Simulation summary

| formula | system | theory | remark | 0/-1 CTL relative to the Si₀.₂₅Ge₀.₇₅ VBM [eV] |
|---|---|---|---|---|
| a Ge dangling bond (backed by two Ge and one Si) with added OH near the interface of SiO2 on relaxed Si0.25Ge0.75(001) | 0.5 Å into the Si0.25Ge0.75 from interface 2 | r²SCAN | one site in one model; one charge is only metastable; a lower structure may be missing; the passivant doesn't stay bonded at the defect; the defect moves or rebonds away from this site; its rebonding leaves an atom further out short of a bond; its depth differs with its charge; the same calculation in HSE06 missed its lab check | 1.05 |